tetragonal Al4Rh3Ni (space group No. 123)
functional: r2SCAN meta-GGA
magnetic moment: 0.00 μB/atom

Lu24Cu23AlO72 (space group P-1)
functional: r2SCAN+U
volume: 10.8 Å³/atom